{"formula": "Cu16Cd7GeSi8S32", "sg": "Cm", "xc": "hybrid DFT (HSE06)", "density [g/cm³]": 4.16, "E_hull (compound itself excluded from the hull) [meV per atom]": 11}